First-principles data

1. 1T-hafnium(IV) selenide, +3% uniaxial strain along [0001], other dimensions held: optB88-vdW theoretical bandgap energy 0.6 eV; vs expt.: unstrained HfSe2 (P-3m1): band gap 1.13 eV
2. C16H48Ge4Al2P2 (P-1, triclinic): HSE06+D3 atomic volume 10 Å³ per atom
3. Pt6CuSb (P4/mmm, tetragonal), P4/mmm order with 67% unlike pairs: LDA (remark: doubtful) near-Fermi-level density of states (DOS, window half-width ≈ 0.4 eV) 0.748 states/eV per atom
4. CoNi6Ga (P4/mmm): MACE-MPA-0 (machine-learned potential) atomic volume 11 Å³ per atom
5. Pd2AgCu2In (P-6m2): r2SCAN near-Fermi-level density of states (DOS, window half-width ≈ 0.2 eV) 0.339 states/eV per atom
6. Cu6Sn (R-3m, rhombohedral), +0.75% biaxial strain in the (10-10) plane: LDA near-Fermi-level density of states (DOS, window half-width ≈ 0.2 eV) 0.289 states/eV per atom
7. Ca4AgSnN2 (Amm2): r2SCAN E_f -0.8 eV atom⁻¹
8. FrAg2CuTe2 (C2/m, monoclinic), on the lattice of FrAg2CuSe2: PBEsol theoretical bandgap energy 1.3 eV
9. MgScAlTe4 (I-4), +1% uniaxial strain along [110]: HSE06 (remark: doubtful) reciprocal of the direction-averaged inverse hole effective mass 0.918 m_e
10. dimanganese trisulfide (R-3c, rhombohedral), at 6 GPa: HSE06 magnetic moment 0.0 Bohr magnetons per atom
11. TiRu2Al5 (Cm, monoclinic): r2SCAN atomic volume 15 Å³ per atom
12. Sc3Au2Al4 (C2/m, monoclinic): SevenNet-0 (machine-learned potential) atomic volume 18 Å³ per atom